compound  symmetry  system  theory  remark  result
GaCrTaC  P-3m1, No. 164  -  PET-OMat-S (machine-learned potential)  -  elastic stiffness coefficient c44 131.5 GPa; Poisson's ratio (Hill) 0.234; v_L (polycrystal) 5.523 km/s; isotropic aggregate V_S 3.253 km/s; Debye temperature from elastic constants 456.9 K
dimagnesium silicide (Mg2Si)  Pnma, No. 62  (010) surface, film 4.2 angstroms in thickness  vdW-DF2  doubtful: it includes the strain energy of another functional's geometry  surface energy per unit area 0.58 J/m²
Mg2SrF6  P-31m, No. 162  -  HSE06  -  theoretical maximum gap around the Fermi energy 9.300 eV; theoretical E_LUMO − E_HOMO 9.300 eV
Ta3Zr2Ge4  P2_1/c, No. 14  Ta-site Nb (14-fold site), site fraction 1/12  SOGGA  doubtful: it includes the strain energy of another functional's geometry  substitution energy -0.24 eV
Ta5Mo4Ni  P4/mmm  -  PBEsol  -  volume 15.9 Å³ per atom
Pt2Pd2Sn  -  (100) film, about 9 Å thick ({100} on the underlying tetragonal axes)  HSE06  -  N(E) within ~0.2 eV of E_F 0.466 states/eV per atom
Ni3CuIr4  Fmm2, No. 42  -  r²SCAN  -  average distance from Cu to its 12 nearest neighbors 2.623 Å
GaPOS3  P1  Cl substituting for O, 16.7% Cl  PBEsol  -  theoretical E_LUMO − E_HOMO 0.439 eV